Calculated properties

At the MACE-MPA-0 (machine-learned potential) level, Sc2CoNi5B4 in Cmmm (remark: doubtful: the cell and its end members may not have kept one structure) shows a ScCo3B2–ScNi3B2 mixing energy (P6/mmm endmembers as reference) of -7.407 meV/atom. According to r2SCAN, orthorhombic Sc2Co5NiB4 in Cmmm (remark: doubtful: the cell and its end members may not have kept one structure) has a ScCo3B2–ScNi3B2 mixing energy (P6/mmm endmembers as reference) of -9.658 meV/atom. According to r2SCAN, orthorhombic ScCoNi2B2 in Cccm (remark: doubtful: the cell and its end members may not have kept one structure) has a ScCo3B2–ScNi3B2 mixing energy (P6/mmm endmembers as reference) of -19.05 meV/atom.